Computed values

N12 run on Sc3Se2S2 (C2/m) finished: DOS near EF (about ±0.2 eV) = 0.473 states/eV per atom
hybrid DFT (HSE06) run on PdNiCo2 (P4/nmm) (remark: doubtful: it includes the strain energy of another functional's geometry) finished: ΔHf = -0.12 eV atom⁻¹
PET-OMat-S (machine-learned potential) run on In2GeS (Cm) finished: total-energy difference E − E(ordered I-42d) = 53.94 meV per atom
DFT (r2SCAN) run on Mo4W5Ta (P4/mmm), ε_biax = +3% in the (001) plane, all other strains zero (remark: doubtful) finished: DOS near EF (about ±0.2 eV) = 0.501 states/eV per atom
MS2 run on Al2CdGeO6 (P-3m1) finished: theoretical band gap = 0.00 eV
DFT (PBEsol) run on CoCa3O (Pm-3m) finished: compression modulus = 51 GPa
DFT (r2SCAN) run on CaF2-type CoSi2 finished: elastic tensor component C44 = 101.1 GPa, Poisson's ratio νH in the Hill approximation = 0.327, aggregate compressional wave velocity VP = 7.716 km s⁻¹, transverse elastic wave velocity in the polycrystal = 3.913 km s⁻¹, elastic-constant Debye temperature TD = 562.6 K; vs measured: C44 = 84 GPa (single crystal, 298 K, ultrasonic), Debye temperature = 520 K (calorimetric, low-temperature specific heat)
optB88-vdW run on C22H12N2O2S (P-1), at a pressure of 1 GPa (remark: doubtful) finished: CBM effective mass = 4.56 m0
SG4 run on AlCuTe2 (Pmn21) finished: G_Hill = 22.12 GPa, E_VRH = 58.61 GPa, Poisson's ratio νH in the Hill approximation = 0.325, aggregate compressional wave velocity VP = 3.993 km s⁻¹, transverse elastic wave velocity in the polycrystal = 2.035 km s⁻¹
DFT (r2SCAN) run on AlCsAsH (P3m1), ε_biax = +2.4% in the (0001) plane, all other strains zero finished: mh* (harmonic average over directions) = 1.177 m0, strain-induced change in total energy = 8.810 meV per atom, average in-plane stress (σxx + σyy)/2 (tensile > 0) = 2.255 GPa
DD-RSH-CAM run on ordered Sn0.5Ge0.5O (Pc), under biaxial strain of -0.5% in the (010) plane finished: E_onset (α = 10 μm⁻¹) = 3.924 eV, power reflection coefficient at 589 nm = 17.63 %, optical constant n at 589 nm = 2.448, 589 nm extinction coefficient = 0.000, optical constant n at 193 nm = 1.721, 193 nm extinction coefficient = 1.225
DFT (r2SCAN) run on Co4Cu (R-3m) finished: ΔHf = 0.03 eV atom⁻¹